Calculated properties

1. cubic CaHF (calcium hydride fluoride) in F-43m: HSE06+BSE median energy of the optical transitions 7.317 eV
2. Y2ScZn in P4mm, (110) surface, 9.7 Å film: DFT-PBEsol surface energy 1.11 J/m²
3. PdSeICl in P-1, sheet, 2 layers: hybrid DFT (HSE06) (remark: doubtful: the cells may differ in a second way, such as a distortion that only some of them made, so their differences needn't come from the stated change) calculated band gap 1.83 eV
4. tetragonal Ta-Mo compound Ta3Mo5 in P4/mmm, neutral missing molybdenum atom (next to 2 Mo and 6 Ta), 32 atoms/cell: hybrid DFT (HSE06) density of states within about 0.4 eV of the Fermi level 0.574 states/eV per atom
5. tetragonal chromium palladium phosphide CrPd5P in P4/mmm, neutral missing phosphorus atom, 28 atoms/cell: vdW-DF2 density of states within about 0.4 eV of the Fermi level 0.962 states/eV per atom, spin polarisation near the Fermi level 47.69 %, net spin moment of the cell 13.31 μB, largest spin moment on one atom 3.267 μB
6. tetragonal barium nickel gold phosphide BaNiAuP(101) slab in P4/nmm, slab thickness = 3.7 Å: DFT (r2SCAN) electron affinity 4.08 eV
7. InGaAsSb in Pmn21, Pb substituting for Ga, 1 in 8: DFT (r2SCAN) lattice constant a 4.387 Å, lattice constant b 8.750 Å, lattice constant c 6.100 Å, mean distance from the doped site to its 4 nearest neighbours 2.843 Å, change in volume per atom 2.649 %
8. monoclinic SnGe12Si3 in Pm, neutral missing silicon atom (site 1 of 3), pure-element reservoirs, 32-atom supercell: hybrid DFT (HSE06) formation energy 2.73 eV
9. YScRhPt in P4mm, (110) surface, 9.4 Å film: r2SCAN+SOC (remark: doubtful) density of states within about 0.2 eV of the Fermi level 0.534 states/eV per atom
10. trigonal Mo2V2S5Te3 in P3m1, neutral missing molybdenum atom (next to 6 S), pure-element reservoirs, 36-atom supercell: DFT (r2SCAN) (remark: doubtful: it includes the strain energy of another functional's geometry) formation energy 5.55 eV
11. rhombohedral potassium sodium yttrium chloride K2NaYCl6 in R-3: DFT (r2SCAN) (remark: doubtful) mean electron effective mass 2.03 electron masses
12. monoclinic Zr6C3N2(110) slab in C2/m, slab thickness = 4.7 Å: r2SCAN+D3(BJ) density of states within about 0.2 eV of the Fermi level 0.588 states/eV per atom
13. cubic Al4SbP3 in P-43m: DFT (r2SCAN) density 2.970 g/cm³, mean distance to the nearest neighbour 2.428 Å, lattice constant a 5.650 Å, mean distance from P to its 4 nearest neighbours 2.407 Å, mean distance from Sb to its 4 nearest neighbours 2.574 Å
14. trigonal Li2TeCl6 in P-31m, ultrathin sheet, 2 layers thick: r2SCAN+D3(BJ)-ATM cleavage energy 0.16 J/m²
15. orthorhombic WMo2Ge4Si2 in Fmm2: MACE-MPA-0 (machine-learned potential) bulk modulus 180 GPa
16. CsCrTe2 in R3m, neutral Cs vacancy, 28-atom cell, from the pure elements: DFT (r2SCAN) formation energy 1.74 eV